| crystal | space group | case | method | remark | result |
|---|---|---|---|---|---|
| TiZr2Se3Te2S | #8 | - | HSE06+D3(BJ) | doubtful: it includes the strain energy of another functional's geometry | enthalpy of formation -1.29 eV atom⁻¹ |
| CuMoF6 | R-3 | - | GAM | - | total magnetic moment per atom 0.12 μB/atom |
| tin phosphide Sn3P4 | #215 | (111) plane strained biaxially by +1.6% | r²SCAN | - | energy at which optical absorption first reaches 10 per micrometre 1.724 eV; reflectivity at 589 nm 40.00 %; refractive index at 589 nm 4.145; extinction coefficient at 589 nm 1.078; refractive index at 193 nm 1.160; extinction coefficient at 193 nm 2.535 |
| lanthanum titanium antimonide La3TiSb5 | #193 | under uniaxial strain of -3% in the [11-20] direction | vdW-DF2 | doubtful | near-Fermi-level density of states (DOS, window half-width ≈ 0.4 eV) 0.444 states/eV per atom |
| silver tin chloride Ag2SnCl6 | #148 | (0001) plane strained biaxially by -3% | r2SCAN+D3(BJ) | - | electron band mass 0.58 m₀ |
| In2Ga5N6Sb | #160 | - | r²SCAN | - | near-Fermi-level density of states (DOS, window half-width ≈ 0.4 eV) 0.099 states/eV per atom |
| strontium nickel zinc silicide SrNiZnSi | #160 | - | SevenNet-l3i5 (machine-learned potential) | - | lowest ω_opt(Γ) (< 0 if imaginary) 92.14 cm^-1 |
| InSbSe2 | #15 | - | SG4 | doubtful: it includes the strain energy of another functional's geometry | enthalpy of formation -0.21 eV atom⁻¹ |